First-principles data

| crystal | space group | functional | result |
|---|---|---|---|
| L21 Ni2ZrAl | - | r2SCAN | cell volume per atom 14.1 A^3/atom |
| RuBe5 | F-43m | r2SCAN | E_f -0.21 eV per atom |